Ti₃NbN in R3̄m / LDA / density of electronic states g(E) within roughly 0.4 eV on either side of the Fermi level 0.716 states/eV per atom